DFT results

Compound	Symmetry	Case	Theory	Remark	Result	observed
MgZnSn2O6	No. 146	neutral tin monovacancy (site 2 of 2), 40 atoms per supercell	PBE	-	total spin magnetic moment of the cell 4.001 μB; largest atomic spin magnetic moment 0.476 μB	-
spinel MnCr2S4	No. 227	-	PBE	not the ground state	unit cell dimension a 10.12 Å	a = 10.055 Å (cubic)
ZrTiGe2Si2(100) surface	No. 5	4.4 Å thick film	PBEsol	-	average nearest-neighbor distance ⟨dNN⟩ 2.490 Å; film thickness (nucleus to nucleus) 4.165 Å; shortest interatomic contact 2.411 Å	-
Si3GeO8	No. 143	-	PBEsol	doubtful: the cell and its end members may not have kept one structure	enthalpy of mixing ΔH_mix from the P6322 end members SiO2 and GeO2 7.189 meV atom⁻¹	-
Pd3P2S8	No. 164	sheet, N = 2 layers	r²SCAN	-	VBM depth below vacuum 6.61 eV	-
AlGa2BP4	No. 111	-	PBEsol	-	K0 99 GPa	-
Si3Ge	Imm2	(010) surface, 19.3 Å film, hydrogen-capped	LDA	-	E_vac − E_CBM 4.10 eV	-
Ta2NbIr	Fm-3m	(110) surface, 6.8 Å film	r²SCAN	-	DOS near EF (about ±0.2 eV) 0.884 states/eV per atom	-